| Crystal | Case | Theory | Remark | Result |
|---|---|---|---|---|
| the reaction cyclo[C(CHCH2)CHCHCHCHCH]* + O* → cyclo[C(CHCH)CHCHCHCHCH]* + OH* on Ru(10-15) | - | harmonic transition-state theory on optB88-vdW//rev-vdW-DF2 | the same calculation in rev-vdW-DF2 missed its lab check on barriers | 200 °C forward rate constant per site at unit coverages, log10(k/s⁻¹) -4.0; 300 °C forward rate constant per site at unit coverages, log10(k/s⁻¹) -1.2; 400 °C forward rate constant per site at unit coverages, log10(k/s⁻¹) 0.9; log10 k$_b$ (s⁻¹ per site, unit coverages) at 300 °C 1.8 |
| the reaction MoO(NH2)Cl3* + H* → MoO(NH2)Cl2* + HCl* on Mo/N-terminated β-Mo2N(001) | - | harmonic transition-state theory on optB88-vdW//rev-vdW-DF2 | the same calculation in rev-vdW-DF2 missed its lab check on barriers; close to its periodic image, so may depend on the cell's size; probably too high; only an estimate, as no saddle converged | 200 °C forward rate constant per site at unit coverages, log10(k/s⁻¹) 0.0; 300 °C forward rate constant per site at unit coverages, log10(k/s⁻¹) 2.6; 400 °C forward rate constant per site at unit coverages, log10(k/s⁻¹) 4.4; log10 k$_b$ (s⁻¹ per site, unit coverages) at 300 °C 11.4 |
| the reaction CH3OH* → CH2OH* + H* on Al-terminated θ-CuAl2(001) | - | harmonic transition-state theory on rev-vdW-DF2 | this method missed its lab check on barriers | log10 k$_f$(200 °C) in s⁻¹ -3.0; log10 k$_f$(300 °C) in s⁻¹ -0.3; log10 k$_f$(400 °C) in s⁻¹ 1.5; log10 k$_b$ (s⁻¹ per site, unit coverages) at 300 °C 1.9; log10 of the fraction of gas-phase collisions with the surface that lead to reaction at 300 °C -10.0 |
| elementary step CH$_2$N(C)CH$_2$* → CH$_2$NC* + CH$_2$* on Ni-terminated δ-phase Ni$_2$Si(100) (b < a < c setting) | - | harmonic transition-state theory on optB88-vdW//rev-vdW-DF2 | the same calculation in rev-vdW-DF2 missed its lab check on barriers | log10 k$_f$(200 °C) in s⁻¹ 2.5; log10 k$_f$(300 °C) in s⁻¹ 4.5; log10 k$_f$(400 °C) in s⁻¹ 6.0; log10 k$_b$ (s⁻¹ per site, unit coverages) at 300 °C -0.6 |
| AlBr* → Al* + Br* step on the (111) surface of Al$_3$Sc with mixed Al/Sc termination | - | harmonic transition-state theory on RPBE//rev-vdW-DF2 | - | log10 k$_f$(200 °C) in s⁻¹ 8.1; log10 k$_f$(300 °C) in s⁻¹ 8.9; log10 k$_f$(400 °C) in s⁻¹ 9.4; log10 k$_b$ (s⁻¹ per site, unit coverages) at 300 °C 10.3; log10 of the fraction of gas-phase collisions with the surface that lead to reaction at 300 °C 0.0 |
| reaction Co(acac)* → Co* + acac* on Co/Si-terminated CoSi(100) | acac: acetylacetonate | harmonic transition-state theory on optB88-vdW//rev-vdW-DF2 | the same calculation in rev-vdW-DF2 missed its lab check on barriers; the saddle has no imaginary mode on a rigid slab; the barrier may be too low, as DFT didn't follow the whole path; a much lower path may exist | log10 k$_f$(200 °C) in s⁻¹ -0.9; log10 k$_f$(300 °C) in s⁻¹ 1.8; log10 k$_f$(400 °C) in s⁻¹ 3.8; log10 k$_b$ (s⁻¹ per site, unit coverages) at 300 °C 6.1 |
| elementary step C$_2$H$_2$_ad → 2 CH_ad on Rh(111) with a C precoverage of 4.0 × 10¹⁴ atoms/cm² | 1.01 nm² cell | harmonic transition-state theory on RPBE//rev-vdW-DF2 | the barrier may be far too high, as the top wasn't joined to the reactant; no saddle, as the path falls straight to the products | log10 k$_f$(200 °C) in s⁻¹ 5.9; log10 k$_f$(300 °C) in s⁻¹ 7.1; log10 k$_f$(400 °C) in s⁻¹ 8.0; log10 k$_b$ (s⁻¹ per site, unit coverages) at 300 °C 4.6 |
| reaction Zr(CH3)(Cp)* → Zr(CH3)* + (Cp)* on Si-terminated ZrSi2(021) (axes c < a < b) | - | harmonic transition-state theory on optB88-vdW//rev-vdW-DF2 | the same calculation in rev-vdW-DF2 missed its lab check on barriers | log10 k$_f$(200 °C) in s⁻¹ -6.8; log10 k$_f$(300 °C) in s⁻¹ -3.0; log10 k$_f$(400 °C) in s⁻¹ -0.4; log10 k$_b$ (s⁻¹ per site, unit coverages) at 300 °C 5.4 |
| breakdown of CH$_2$CO already adsorbed on iridium (211) into CH$_2$* and CO* | - | harmonic transition-state theory on RPBE//rev-vdW-DF2 | the saddle is mainly another motion than the bond's breaking | log10 k$_f$(200 °C) in s⁻¹ 12.4; log10 k$_f$(300 °C) in s⁻¹ 12.4; log10 k$_f$(400 °C) in s⁻¹ 12.4; log10 k$_b$ (s⁻¹ per site, unit coverages) at 300 °C -0.4; log10 of the fraction of gas-phase collisions with the surface that lead to reaction at 300 °C 0.0 |
| the reaction CCHCHC* → CCHCC* + H* on Mo(110) | - | harmonic transition-state theory on optB88-vdW//rev-vdW-DF2 | the same calculation in rev-vdW-DF2 missed its lab check on barriers | log10 k$_f$(200 °C) in s⁻¹ 3.0; log10 k$_f$(300 °C) in s⁻¹ 4.8; log10 k$_f$(400 °C) in s⁻¹ 6.0; log10 k$_b$ (s⁻¹ per site, unit coverages) at 300 °C 4.1 |
| opening of the adsorbed cyclo[CCCHCHCH] ring into CHCHCHCC* on Si-terminated NbSi$_2$(10$\bar{1}$2) | - | harmonic transition-state theory on r2SCAN+rVV10//rev-vdW-DF2 | the same calculation in rev-vdW-DF2 missed its lab check on barriers; the surface itself rearranges | log10 k$_f$(200 °C) in s⁻¹ -7.4; log10 k$_f$(300 °C) in s⁻¹ -3.7; log10 k$_f$(400 °C) in s⁻¹ -1.0 |
| reaction Al(CH3CH(CH2)CH3)(EtCp)* → Al(EtCp)* + CH3CH(CH2)CH3* on Al/Co-terminated CoAl(110) | - | harmonic transition-state theory on r2SCAN+rVV10//rev-vdW-DF2 | the same calculation in rev-vdW-DF2 missed its lab check on barriers; the program warned about an electronic state; the slab's lower magnetic state isn't used | log10 k$_f$(200 °C) in s⁻¹ 3.1; log10 k$_f$(300 °C) in s⁻¹ 4.6; log10 k$_f$(400 °C) in s⁻¹ 5.7 |
| dissociation of Ta(N(CH$_3$)$_2$)(NH)* into Ta(NH)* and N(CH$_3$)$_2$* on N-terminated ε-TaN(10$\bar{1}$1) | - | harmonic transition-state theory on RPBE//rev-vdW-DF2 | - | log10 k$_f$(200 °C) in s⁻¹ 5.0; log10 k$_f$(300 °C) in s⁻¹ 6.4; log10 k$_f$(400 °C) in s⁻¹ 7.5; log10 k$_b$ (s⁻¹ per site, unit coverages) at 300 °C 6.5 |
| loss of one I atom from adsorbed MoO$_2$I$_2$ to the surface, forming MoO$_2$I* and I*, on Si-terminated Mo$_3$Si(110) | - | harmonic transition-state theory on optB88-vdW//rev-vdW-DF2 | the same calculation in rev-vdW-DF2 missed its lab check on barriers; it probably has a faster way to split | log10 k$_f$(200 °C) in s⁻¹ 7.5; log10 k$_f$(300 °C) in s⁻¹ 8.5; log10 k$_f$(400 °C) in s⁻¹ 9.1; log10 k$_b$ (s⁻¹ per site, unit coverages) at 300 °C 8.6; log10 of the fraction of gas-phase collisions with the surface that lead to reaction at 300 °C 0.0 |
| the reaction NH2* + O* → NH* + OH* on Co(0001) | - | harmonic transition-state theory on RPBE//rev-vdW-DF2 | - | 200 °C forward rate constant per site at unit coverages, log10(k/s⁻¹) 4.7; 300 °C forward rate constant per site at unit coverages, log10(k/s⁻¹) 6.1; 400 °C forward rate constant per site at unit coverages, log10(k/s⁻¹) 7.1; log10 k$_b$ (s⁻¹ per site, unit coverages) at 300 °C 5.6 |
| elementary step SiH$_3$SiH$_2$SiH$_2$* → SiH$_2$SiH$_2$* + SiH$_3$* on Si-terminated PtSi(011) (b < a < c setting) | - | harmonic transition-state theory on RPBE//rev-vdW-DF2 | - | log10 k$_f$(200 °C) in s⁻¹ 4.8; log10 k$_f$(300 °C) in s⁻¹ 6.1; log10 k$_f$(400 °C) in s⁻¹ 7.0; log10 k$_b$ (s⁻¹ per site, unit coverages) at 300 °C -5.2 |
| elementary step SiH$_3$N(CH$_3$)$_2$* → SiH$_2$N(CH$_3$)$_2$* + H* on the Si-terminated (210) surface of TiSi (cell with b < c < a) | - | harmonic transition-state theory on RPBE//rev-vdW-DF2 | - | log10 k$_f$(200 °C) in s⁻¹ 13.0; log10 k$_f$(300 °C) in s⁻¹ 13.0; log10 k$_f$(400 °C) in s⁻¹ 13.1; log10 k$_b$ (s⁻¹ per site, unit coverages) at 300 °C 11.1; log10 of the fraction of gas-phase collisions with the surface that lead to reaction at 300 °C -2.6 |
| loss of one H atom from adsorbed SiH$_3$CH$_3$ to the surface, forming SiH$_2$CH$_3$* and H*, on Si-terminated CoSi$_2$(111) | - | harmonic transition-state theory on rev-vdW-DF2 | this method missed its lab check on barriers | log10 k$_f$(200 °C) in s⁻¹ 8.0; log10 k$_f$(300 °C) in s⁻¹ 8.7; log10 k$_f$(400 °C) in s⁻¹ 9.1; log10 k$_b$ (s⁻¹ per site, unit coverages) at 300 °C 1.4; log10 of the fraction of gas-phase collisions with the surface that lead to reaction at 300 °C -3.9 |